Computed values

Within DFT (r2SCAN), triclinic Sr21La6O26 (space group P1, No. 1) is found to have a transmittance of daylight through a film 200 nm thick of 6 %, a plasmonic quality −ε1/ε2 at 555 nm of 0.00, a reflectance at 555 nm of 10 % and a contrast of the reflectance between polarisations at 555 nm of 1 points.